Calculated properties

YSc4O (Cmcm) was studied in r2SCAN meta-GGA, where its single-crystal elastic constant C44 equals 37.3 GPa, its single-crystal elastic constant C55 equals 45.9 GPa and its single-crystal elastic constant C66 equals 54.2 GPa. CaCuGe2O6 (P21/c) was studied in r2SCAN meta-GGA, where its single-crystal elastic constant C11 equals 206 GPa, its single-crystal elastic constant C12 equals 82.3 GPa, its single-crystal elastic constant C13 equals 65.7 GPa, its single-crystal elastic constant C22 equals 180 GPa, its single-crystal elastic constant C23 equals 79.4 GPa and its single-crystal elastic constant C33 equals 185 GPa. Within r2SCAN+rVV10, C16H20Br4CdN6O8 (P-1) is found to have a single-crystal elastic constant C24 of -4.9 GPa, a single-crystal elastic constant C25 of 4.6 GPa, a single-crystal elastic constant C26 of 8.0 GPa, a single-crystal elastic constant C34 of -7.4 GPa, a single-crystal elastic constant C35 of 2.4 GPa and a single-crystal elastic constant C36 of -3.2 GPa. Within r2SCAN meta-GGA, Mg3PN (P4/mbm) is found to have a single-crystal elastic constant C11 of 203 GPa, a single-crystal elastic constant C12 of 35.1 GPa, a single-crystal elastic constant C13 of 52.2 GPa, a single-crystal elastic constant C33 of 207 GPa, a single-crystal elastic constant C44 of 92.9 GPa and a single-crystal elastic constant C66 of 71.5 GPa. magnesium rhodium oxide (Mg2Rh3O8) (C2/m) was studied in r2SCAN meta-GGA, where its single-crystal elastic constant C11 equals 163 GPa, its single-crystal elastic constant C12 equals 78.0 GPa, its single-crystal elastic constant C13 equals 115 GPa, its single-crystal elastic constant C22 equals 269 GPa, its single-crystal elastic constant C23 equals 99.9 GPa and its single-crystal elastic constant C33 equals 234 GPa. sphalerite ZnSe was studied in r2SCAN meta-GGA, where its single-crystal elastic constant C11 equals 90.1 GPa, its single-crystal elastic constant C12 equals 52.7 GPa and its single-crystal elastic constant C44 equals 41.4 GPa. As measured, it has a C11 of 81 GPa (298 K), a C12 of 48.81 GPa (single crystal) and a C44 of 39.84 GPa (zinc blende). Within r2SCAN meta-GGA, SrScZn2 (P4/mmm) is found to have a single-crystal elastic constant C11 of 69.1 GPa, a single-crystal elastic constant C12 of 41.8 GPa, a single-crystal elastic constant C13 of 29.1 GPa, a single-crystal elastic constant C33 of 96.0 GPa, a single-crystal elastic constant C44 of 27.6 GPa and a single-crystal elastic constant C66 of 52.9 GPa. Within r2SCAN meta-GGA, intermetallic Sc3TiFe8 (R3m) is found to have a single-crystal elastic constant C11 of 247 GPa, a single-crystal elastic constant C12 of 83.9 GPa, a single-crystal elastic constant C13 of 76.5 GPa, a single-crystal elastic constant C33 of 255 GPa, a single-crystal elastic constant C44 of 73.9 GPa and a single-crystal elastic constant C14 of -10.5 GPa. Within r2SCAN+U, CaVSi2O7 (C2) is found to have a single-crystal elastic constant C44 of 87.7 GPa, a single-crystal elastic constant C55 of 103 GPa, a single-crystal elastic constant C66 of 71.8 GPa, a single-crystal elastic constant C15 of -7.8 GPa, a single-crystal elastic constant C25 of 34.5 GPa and a single-crystal elastic constant C35 of 13.7 GPa. Within r2SCAN+rVV10, Ba4CaS5 (R-3m) is found to have a single-crystal elastic constant C11 of 81.3 GPa, a single-crystal elastic constant C12 of 28.1 GPa, a single-crystal elastic constant C13 of 35.7 GPa, a single-crystal elastic constant C33 of 79.2 GPa, a single-crystal elastic constant C44 of 37.9 GPa and a single-crystal elastic constant C14 of 11.1 GPa. PrNb3O9 (P21/c) was studied in r2SCAN meta-GGA, where its single-crystal elastic constant C46 equals -2.8 GPa. Within r2SCAN+rVV10, bismuth scandium sulfide (BiScS2) (P1) is found to have a single-crystal elastic constant C11 of 97.3 GPa, a single-crystal elastic constant C12 of 25.5 GPa, a single-crystal elastic constant C13 of 15.3 GPa, a single-crystal elastic constant C22 of 75.1 GPa, a single-crystal elastic constant C23 of 25.0 GPa and a single-crystal elastic constant C33 of 120 GPa. nickel cobalt selenide (NiCo3Se8) (C2/m) was studied in r2SCAN+rVV10, where its single-crystal elastic constant C11 equals 56.3 GPa, its single-crystal elastic constant C12 equals 38.5 GPa, its single-crystal elastic constant C13 equals 38.5 GPa, its single-crystal elastic constant C22 equals 141 GPa, its single-crystal elastic constant C23 equals 79.7 GPa and its single-crystal elastic constant C33 equals 141 GPa. Within r2SCAN+rVV10, ordered Mg0.5Zn0.5Se (Pmn21) is found to have a single-crystal elastic constant C44 of 31.9 GPa, a single-crystal elastic constant C55 of 30.8 GPa and a single-crystal elastic constant C66 of 12.7 GPa. lanthanum nickel boride (La3Ni13B2) (P6/mmm) was studied in r2SCAN meta-GGA, where its single-crystal elastic constant C11 equals 238 GPa, its single-crystal elastic constant C12 equals 106 GPa, its single-crystal elastic constant C13 equals 100 GPa, its single-crystal elastic constant C33 equals 271 GPa and its single-crystal elastic constant C44 equals 65.0 GPa. Pb2TiO(SeO3)2ClF (P21) was studied in r2SCAN meta-GGA, where its single-crystal elastic constant C44 equals 25.8 GPa, its single-crystal elastic constant C55 equals 24.5 GPa, its single-crystal elastic constant C66 equals 30.3 GPa, its single-crystal elastic constant C15 equals 8.0 GPa, its single-crystal elastic constant C25 equals 5.8 GPa and its single-crystal elastic constant C35 equals 6.0 GPa. yttrium rhodium antimonide (YRh6Sb4) (P-6m2) was studied in r2SCAN meta-GGA, where its single-crystal elastic constant C11 equals 233 GPa, its single-crystal elastic constant C12 equals 139 GPa, its single-crystal elastic constant C13 equals 134 GPa, its single-crystal elastic constant C33 equals 230 GPa and its single-crystal elastic constant C44 equals 52.3 GPa. YPdGa3 (I-4m2) was studied in r2SCAN meta-GGA, where its single-crystal elastic constant C11 equals 150 GPa, its single-crystal elastic constant C12 equals 62.8 GPa, its single-crystal elastic constant C13 equals 84.1 GPa, its single-crystal elastic constant C33 equals 173 GPa, its single-crystal elastic constant C44 equals 36.0 GPa and its single-crystal elastic constant C66 equals 39.9 GPa. Within r2SCAN meta-GGA, intermetallic Ca2PtGa (P21/m) is found to have a single-crystal elastic constant C44 of 18.9 GPa, a single-crystal elastic constant C55 of 19.9 GPa, a single-crystal elastic constant C66 of 20.5 GPa, a single-crystal elastic constant C15 of 0.6 GPa, a single-crystal elastic constant C25 of 0.1 GPa and a single-crystal elastic constant C35 of -8.5 GPa. C7H5AgN2 (P21/c) was studied in r2SCAN+rVV10, where its single-crystal elastic constant C11 equals 21.0 GPa, its single-crystal elastic constant C12 equals 16.5 GPa, its single-crystal elastic constant C13 equals 24.5 GPa, its single-crystal elastic constant C22 equals 19.7 GPa, its single-crystal elastic constant C23 equals 16.0 GPa and its single-crystal elastic constant C33 equals 89.9 GPa. Cu5In2S7 (C2) was studied in r2SCAN meta-GGA, where its single-crystal elastic constant C44 equals 34.9 GPa, its single-crystal elastic constant C55 equals 21.6 GPa, its single-crystal elastic constant C66 equals 36.0 GPa, its single-crystal elastic constant C15 equals -12.2 GPa, its single-crystal elastic constant C25 equals 0.4 GPa and its single-crystal elastic constant C35 equals 10.1 GPa. Within r2SCAN meta-GGA, intermetallic Nb2Zn3Al (R-3m) is found to have a single-crystal elastic constant C11 of 302 GPa, a single-crystal elastic constant C12 of 91.2 GPa, a single-crystal elastic constant C13 of 85.9 GPa, a single-crystal elastic constant C33 of 274 GPa, a single-crystal elastic constant C44 of 114 GPa and a single-crystal elastic constant C14 of -2.8 GPa. intermetallic CaNi2Al3 (Cmcm) was studied in r2SCAN meta-GGA, where its single-crystal elastic constant C44 equals 72.5 GPa, its single-crystal elastic constant C55 equals 59.0 GPa and its single-crystal elastic constant C66 equals 34.4 GPa. Within r2SCAN+rVV10, platinum titanium sulfide (Pt2TiS6) (C2/m) is found to have a single-crystal elastic constant C44 of 42.9 GPa, a single-crystal elastic constant C55 of 10.8 GPa, a single-crystal elastic constant C66 of 8.8 GPa, a single-crystal elastic constant C15 of -0.3 GPa, a single-crystal elastic constant C25 of 2.8 GPa and a single-crystal elastic constant C35 of 14.2 GPa. double perovskite Pr2MgIrO6 was studied in r2SCAN meta-GGA, where its single-crystal elastic constant C11 equals 246 GPa, its single-crystal elastic constant C12 equals 163 GPa, its single-crystal elastic constant C13 equals 114 GPa, its single-crystal elastic constant C22 equals 209 GPa, its single-crystal elastic constant C23 equals 107 GPa and its single-crystal elastic constant C33 equals 297 GPa. Ba2BS6 (P21/c) was studied in r2SCAN+rVV10, where its single-crystal elastic constant C46 equals -4.1 GPa. Within r2SCAN meta-GGA, Li3Sc(BO3)2 (P21/c) is found to have a single-crystal elastic constant C44 of 53.7 GPa, a single-crystal elastic constant C55 of 62.9 GPa, a single-crystal elastic constant C66 of 34.1 GPa, a single-crystal elastic constant C15 of -0.2 GPa, a single-crystal elastic constant C25 of 2.4 GPa and a single-crystal elastic constant C35 of -7.6 GPa. CuAl (Pmmn) was studied in r2SCAN meta-GGA, where its single-crystal elastic constant C44 equals 83.7 GPa, its single-crystal elastic constant C55 equals 82.4 GPa and its single-crystal elastic constant C66 equals 64.9 GPa. Ca4FeO5 (C2/m) was studied in r2SCAN+U, where its single-crystal elastic constant C11 equals 244 GPa, its single-crystal elastic constant C12 equals 66.7 GPa, its single-crystal elastic constant C13 equals 77.2 GPa, its single-crystal elastic constant C22 equals 232 GPa, its single-crystal elastic constant C23 equals 61.8 GPa and its single-crystal elastic constant C33 equals 222 GPa. Within r2SCAN meta-GGA, barium platinum fluoride (BaPtF6) (R-3m) is found to have a single-crystal elastic constant C11 of 89.2 GPa, a single-crystal elastic constant C12 of 40.8 GPa, a single-crystal elastic constant C13 of 34.5 GPa, a single-crystal elastic constant C33 of 122 GPa, a single-crystal elastic constant C44 of 20.6 GPa and a single-crystal elastic constant C14 of -2.9 GPa. intermetallic Ba3GaBi (C2/m) was studied in r2SCAN+rVV10, where its single-crystal elastic constant C44 equals 12.1 GPa, its single-crystal elastic constant C55 equals 8.6 GPa, its single-crystal elastic constant C66 equals 9.0 GPa, its single-crystal elastic constant C15 equals -6.5 GPa, its single-crystal elastic constant C25 equals -1.1 GPa and its single-crystal elastic constant C35 equals -3.9 GPa. Within r2SCAN meta-GGA, intermetallic Au2PdIn (P4/mmm) is found to have a single-crystal elastic constant C11 of 160 GPa, a single-crystal elastic constant C12 of 139 GPa, a single-crystal elastic constant C13 of 131 GPa, a single-crystal elastic constant C33 of 162 GPa, a single-crystal elastic constant C44 of 27.7 GPa and a single-crystal elastic constant C66 of 38.9 GPa.